DFT results

Formula & Case & Functional & Remark & Result \\
\hline
clean (100) surface of TiN & bis(N,N'-diisopropylacetamidinato)manganese adsorbed on a full inhibitor layer of aniline (bound by aniline → C6H6N* + ½ H2; 4.5 per nm²), less one molecule per cell,, A = 1.78 nm² per cell & transition-state theory on r2SCAN+rVV10 & not checked against measurements; with estimated vibrations & Arrhenius activation energy of molecular desorption (250 °C) 0.81 eV; log10 of the prefactor of molecular desorption in s⁻¹ (250 °C) 20.7; log10 of the rate constant of molecular desorption in s⁻¹ (150 °C) 11.1; log10 of the rate constant of molecular desorption in s⁻¹ (250 °C) 12.9 \\
bare W(110) & reaction [C7H5O2]* + Hf(NMe2)4 → NMe2* + [C7H5O2]Hf(NMe2)3* (Hf(NMe2)4 = tetrakis(dimethylamido)hafnium) at a full inhibitor layer of benzoic acid (bound by PhCOOH → C7H5O2* + ½ H2; 2.0 per nm²), 1.48 nm² cell, gas at 10 Pa & transition-state theory on r2SCAN+rVV10 & not checked against measurements; with estimated vibrations & log10 of the net rate per site in s⁻¹, ignoring competing reactions (150 °C) -24.7; log10 of the net rate per site in s⁻¹, ignoring competing reactions (250 °C) -21.3; log10 of the net rate per site in s⁻¹, ignoring competing reactions (350 °C) -19.0 \\
bare Ru(0001) & reaction Ru(EtCp)2 → C14H17Ru* + H* (by C-H scission; Ru(EtCp)2 = bis(ethylcyclopentadienyl)ruthenium) at a full inhibitor layer of phenol (bound by phenol → C6H5O* + ½ H2; 2.5 per nm²), less one molecule per cell,, 1.57 nm² cell & r2SCAN+rVV10 & an unconfirmed saddle & reacting C-H distance at the transition state 1.42 Å; reacting H-Ru distance at the transition state 1.70 Å; reacting C-Ru distance at the transition state 2.20 Å \\
a-HfO2 with an OH site density of 6.7 sites/nm² & reaction O-H* + HfCp(OMe)3 → O-Hf(C5H5)(OMe)2* + MeOH (HfCp(OMe)3 = (cyclopentadienyl)trimethoxohafnium) at a full inhibitor layer of (dimethylamino)trimethylsilane (bound by SiMe3(NMe2) + H* → SiC3H9* + C2H7N; 2.5 per nm²), less one molecule per cell,, A = 1.19 nm² per cell & optB88-vdW//r2SCAN+rVV10 & not checked against measurements; one patch of a glass that a learned potential made & transition-state energy (relative to the separated reactants) -0.79 eV; activation barrier (from the adsorbed state) 0.86 eV; shift of the transition-state energy by the inhibitor (inhibited less uninhibited surface, each at its best site) 1.07 eV; reaction energy (from the separated reactants to the separated products) -0.30 eV \\
bare Cu(111) & reaction Ru(EtCp)2 → Ru(EtCp)* + EtCp* (Ru(EtCp)2 = bis(ethylcyclopentadienyl)ruthenium) at a full inhibitor layer of imidazole (bound by imidazole → C3H3N2* + ½ H2; 6.1 per nm²), less one molecule per cell,, 1.48 nm² cell & optB88-vdW//r2SCAN+rVV10 & not checked against measurements; a surface atom is drawn up, over an unknown barrier; from a constrained structure, not a true saddle; its electronic state is in doubt & transition-state energy (relative to the separated reactants) 3.37 eV; activation barrier (from the adsorbed state) 4.24 eV \\
methylated amorphous SiO2 with 2.8 × 10¹⁴ Si-CH3/cm² and 1.4 × 10¹⁴ OH/cm² (SiOCH model) & reaction O-H* + AlHMe2 → O-AlHMe* + CH4 (AlHMe2 = hydridodimethylaluminium) at a full inhibitor layer of (dimethylamino)trimethylsilane (bound by SiMe3(NMe2) + H* → SiC3H9* + C2H7N; 0.7 per nm²), lateral cell area 1.45 nm², under 10 Pa of gas & transition-state theory on rev-vdW-DF2//r2SCAN+rVV10 & not checked against measurements; one patch of a glass that a learned potential made; the slab may have a lower form; with estimated vibrations & log10 of the net rate per site in s⁻¹, ignoring competing reactions (150 °C) -9.5; log10 of the net rate per site in s⁻¹, ignoring competing reactions (250 °C) -8.0; log10 of the net rate per site in s⁻¹, ignoring competing reactions (350 °C) -6.9 \\